DFT results

Formula  Symmetry  Case  Theory  Remark  Result
monoclinic Mo3Hf2Si4  P21/c, #14  -  DFT-r2SCAN  -  volume per atom 15.4 Å3/atom
monoclinic Nb2NiS4Te2  C2/m, #12  -  r²SCAN+D3(BJ)  -  volume per atom 21.2 Å3/atom
orthorhombic IrTa  Pmma, #51  Cu substitutional on Ta (Cu_Ta) (site 2 of 2), 1 of 12 replaced  r²SCAN+SOC  doubtful: it includes the strain energy of another functional's geometry  substitution energy 1.16 eV
MnAl2Ge  Cmcm  (001) surface, 15.7 Å film  DFT-PBEsol  -  net spin moment 0.10 μB per atom